Computed values

With transition-state theory on rev-vdW-DF2//r2SCAN+rVV10 (no better than guessing on published processes), we obtain for the initial uptake of bis(ethylcyclopentadienyl)ruthenium after the inhibitor hexafluoroacetylacetone (enol) (100 Pa; a full layer wherever it stays) on bare TiN(100) versus amorphous Si3N4 with 4.3 NH2 and 4.3 NH per nm² (precursor at 10 Pa) (remark: this method missed its lab check on sticking probabilities; first steps on ideal surfaces, not a film's selectivity; one patch of a glass that a learned potential made; the slab has a lower form; this approach missed its lab check on selectivity; uptake on TiN(100) may be too low) a log10 of the uptake rate on TiN(100) over that on Si3N4 (150 °C) of -0.7, a log10 of the uptake rate on TiN(100) over that on Si3N4 (250 °C) of -1.5 and a log10 of the uptake rate on TiN(100) over that on Si3N4 (350 °C) of -1.9.